Simulation summary

We ran DFT (r2SCAN) on the (331) Mn2VAl surface (Fm-3m, #225) and found that its surface energy is 2.15 J/m². We ran r²SCAN+D4 on Sb3AsS6 (Cm, #8) (no spin) and found that its calculated band gap is 1.52 eV. We ran r²SCAN with spin-orbit coupling on BeCdSn2P4 (I-4, #82) and found that its share of Rashba's pattern in the conduction edge's spins in r2SCAN is 39 %, its share of the conduction edge's spins on one axis in r2SCAN is 97 %, its overall share of the conduction edge's spins on one axis in r2SCAN is 49 % and its valley splitting of the valence edge in r2SCAN is 0.000 meV. When Ba5Y8Zn4O21 (I4/m, #87) is calculated with DFT (r2SCAN), the shear modulus is 61 GPa and the Young's modulus is 159 GPa. When Bi in dilute solid solution in YHfN2 (R-3m, #166) is calculated with DFT (r2SCAN), the heat of solution of Bi is 4.84 eV, the heat of solution of Bi at saturation is 5.00 eV and the change of volume by one atom of Bi is 5.0 Å³. We ran DFT (r2SCAN) on Er2Zr3Sn4 (P63/mcm) (remark: 4f moments left out) and found that its magnetic moment is 0.00 μB per atom. We ran HSE06+D3 on CdGaSbS (R3m, #160) and found that its calculated least direct gap is 0.97 eV, its calculated band gap with spin-orbit coupling is 0.74 eV, its density is 5.34 g/cm³ and its energy above competing phases is 14 meV/atom. We ran DFT (r2SCAN) on Nb7Mo (P-6m2, #187) and found that its magnetic moment is 0.00 μB per atom. When neutral V_Zn in L21 CuAuZn2 (Zn-rich) is calculated with DFT (r2SCAN), the formation energy is 0.36 eV. We ran DFT (r2SCAN) on the (201) olivine-type BeAl2O4 surface and found that its surface energy is 2.04 J/m². We ran DFT (r2SCAN) on Na3GaSe3 (P21/c, #14) and found that its electronic permittivity by r2SCAN is 4.27. When the (120) Cs3AuSi4 surface (Pmmn, #59) is calculated with DFT (r2SCAN) (remark: may be polar), the surface energy is 0.29 J/m².